crystal  case  theory  remark  area-normalized excess energy ΔE/2A (average of both faces, relative to the crystal and free HF and H₂O at 0 K) [J/m²]  relative energy (references: monoclinic P21/c bulk, free HF and free H₂O, 0 K) [meV per cation]  vacuum-level shift on going from the negatively to the positively polarised face [eV]
a free-standing (001) film of 8 cation layers cut from polar orthorhombic (Pca21) HfO2  polar axis c, with 2 × (O replaced by 2 F) on each face per 26 Å² cell, faces named by its polarization as cut  r2SCAN+rVV10  not checked against measurements; the film left that phase as it relaxed, and what it became depends on the search  -1.430  -247.5  0.00